In experiments on unstrained SrS (rock salt, Fm-3m), the band gap is 4.3 eV (indirect). Within GW (G0W0 from PBEsol), rock-salt SrS (space group Fm-3m) (+3% uniaxial strain along [001]) is found to have a theoretical VBM–CBM gap of 3.98 eV.